Computed values

Mg4CdHgTe6 (P1) by MACE-MPA-0 (machine-learned potential) => lowest optical phonon at the zone centre (negative if imaginary) 27.38 cm⁻¹
CuScSeTe (#160) by r2SCAN meta-GGA => calculated smallest direct gap 1.073 eV
CsSe3 (#2), +0.8% uniaxial strain along [001] by DFT (PBEsol) => mean electron effective mass 0.87 electron masses
VIrRhCo (#47) by r2SCAN meta-GGA => longest distance from Co to its first shell of neighbours 2.650 Å
AgInSb (#160) by DFT-LDA (remark: doubtful: it includes the strain energy of another functional's geometry) => formation energy 0.2 eV per atom
Co2PtNiSi4 (#38) by PET-OMat-S (machine-learned potential) => volume 12 Å³ per atom
B4N2AsSb (#115) by MS-B86bl => density of states within about 0.2 eV of the Fermi level 0.133 states/eV per atom
C4H12Cl2CuN20 (#104) by rVV10 => net magnetic moment 0.0 μB per atom